Al2NP (space group P3m1) was studied in MACE-MPA-0 (machine-learned potential), where its bulk modulus B_0 equals 116 GPa.

Mg2Cd3S2Te3 (space group Imm2) was studied in r2SCAN, where its computed energy gap equals 1.35 eV.

Within LDA, SrNiAuAg (space group R3m) (remark: doubtful: it includes the strain energy of another functional's geometry) is found to have an E_f of -0.17 eV per atom.

Within MGGAC, ordered AuAlS1.5Se0.5 (space group C2) is found to have a computed E_g (direct) of 2.982 eV.